First-principles data

[PBE+D4] In6TeSe3S2, P(S) center in a sheet, 1 of 6 replaced: net spin moment of the cell = 1 μB, largest spin moment on one atom = 0.494 μB